DFT results

| formula | space group | system | functional | avg. NN distance rNN [angstrom] | z_max − z_min of the slab's atomic positions [angstrom] | minimum distance between any two atoms [angstrom] |
|---|---|---|---|---|---|---|
| RuRh3 | I4/mmm | (100) surface, 5.7 Å film | r²SCAN | 2.621 | 3.657 | 2.614 |
| gadolinium fluoride | Pnma | (010)-oriented surface, 7.0 Å film | GGA-PBEsol | 2.281 | 6.018 | 2.250 |